According to r²SCAN, AuCu3-type Pb₃U [Pm3̄m, cubic] (remark: not the ground state) has a near-Fermi-level density of states (DOS, window half-width ≈ 0.4 eV) of 1.355 states/eV per atom, an electron spin polarization in an energy window around EF of 58.70 % and a largest atomic spin magnetic moment of 2.748 μ_B. Experimentally, Pb3U (Pm-3m) has an ordered moment of 1.7 μB (AuCu3 type, for U, neutron diffraction or Mössbauer).

According to r²SCAN, a neutral Ni monovacancy (site 1 of 3) in Ni₈PdPt₆ [C2/m, monoclinic] (periodic cell with 30 atoms) has a near-Fermi-level density of states (DOS, window half-width ≈ 0.4 eV) of 1.031 states/eV per atom, an electron spin polarization in an energy window around EF of -59.18 %, a total magnetic moment per cell of 17.66 μ_B and a largest atomic spin magnetic moment of 0.937 μ_B.